Task: estimate the r2SCAN result for MgAuP (P3m1).
Answer: bulk resistivity times mean free path along the axis where the product is largest 29.0 ×10⁻¹⁶ Ω m²

Q: What does r2SCAN give for Sc6Sb3AsSe2 (C2/m, monoclinic)?
A: The bulk resistivity times mean free path along the axis where the product is largest is 23.3 ×10⁻¹⁶ Ω m².